compound  symmetry  case  method  remark  result
ZrP<sub>2</sub>O<sub>6</sub>F<sub>2</sub>  P-3m1  mobile electrons  HSE06 + SOC  -  thermoelectric power (TEP) at 600 K with doping of 1e+18 per cubic centimetre -649 μV K⁻¹; thermoelectric power (TEP) at 600 K with doping of 1e+19 per cubic centimetre -451 μV K⁻¹; thermoelectric power (TEP) at 600 K with doping of 1e+20 per cubic centimetre -256 μV K⁻¹; thermoelectric power (TEP) at 600 K with doping of 1e+21 per cubic centimetre -83 μV K⁻¹
ScVO2(SeO3)2  P21/c  -  r2SCAN  -  ε(0) 8.8
AuK<sub>5</sub>O<sub>2</sub>Te  P4/mmm  -  r2SCAN+rVV10  -  highest phonon frequency ω<sub>max</sub> 611 1/cm; highest zone-centre LO frequency 605 1/cm; arithmetic mean of the phonon frequencies 160 1/cm; Debye temperature θ<sub>D</sub> from the average phonon frequency 308 K; largest phonon band gap 227 1/cm; energy of zero-point lattice vibrations 29.8 meV per atom
Ta<sub>2</sub>Co<sub>2</sub>O<sub>7</sub>  C2/m  -  HSE06  -  high-frequency dielectric constant 3.79; RI 1.95; Δn 0.058; below-gap reflectance 0.103; electronic part of the polarisability (α<sub>el</sub>) 17.0 Å³ per formula unit
BeMgO<sub>2</sub>  Pna2<sub>1</sub>  -  r2SCAN  signs depend on the cell's orientation  electrooptic constant r<sub>33</sub> 2.24 pm/V; electrooptic constant r<sub>51</sub> -0.98 pm/V; electrooptic constant r<sub>13</sub> -0.96 pm/V; electrooptic constant r<sub>23</sub> -0.95 pm/V; electrooptic constant r<sub>42</sub> -0.65 pm/V
InMgAgF<sub>6</sub>  P4<sub>2</sub>nm  -  r2SCAN  without LO-TO splitting  highest phonon wavenumber at q = 0 (without LO–TO splitting) 544 1/cm
V<sub>3</sub>Ca<sub>2</sub>O<sub>8</sub>  C2/m  -  r2SCAN+U  -  avg. on-site spring constant k of Ca 137 N/m; avg. on-site spring constant k of V 370 N/m; avg. on-site spring constant k of O 211 N/m
NaLuS2  R-3m  at 600 K  r2SCAN  -  frequency at 50% cumulative lattice thermal conductivity 66 1/cm; frequency at 90% cumulative lattice thermal conductivity 134 1/cm
CoIn2GeO6  R3  -  r2SCAN+U and HSE06  -  high-frequency dielectric constant 4.15; phonon contribution to the static permittivity 8.64; RI 2.04; Δn 0.061; below-gap reflectance 0.117; electronic part of the polarisability (α<sub>el</sub>) 13.6 Å³ per formula unit
cobalt sulfoantimonide  Pbca  -  r2SCAN  -  ε(0) 26.4
sodium metagermanate  Cmc2<sub>1</sub>  -  r2SCAN  -  vibrational free energy F<sub>vib</sub> at T = 50 K 63 meV per atom; vibrational free energy F<sub>vib</sub> at T = 100 K 61 meV per atom; vibrational free energy F<sub>vib</sub> at T = 200 K 51 meV per atom; vibrational free energy F<sub>vib</sub> at T = 298 K 33 meV per atom; vibrational free energy F<sub>vib</sub> at T = 600 K -60 meV per atom; vibrational free energy F<sub>vib</sub> at T = 1000 K -238 meV per atom
PtPdS<sub>2</sub>  Pmmm  holes in the valence band  HSE06 + SOC  -  thermoelectric power (TEP) at 900 K with doping of 1e+18 per cubic centimetre 538 μV K⁻¹; thermoelectric power (TEP) at 900 K with doping of 1e+19 per cubic centimetre 538 μV K⁻¹; thermoelectric power (TEP) at 900 K with doping of 1e+20 per cubic centimetre 346 μV K⁻¹; thermoelectric power (TEP) at 900 K with doping of 1e+21 per cubic centimetre 171 μV K⁻¹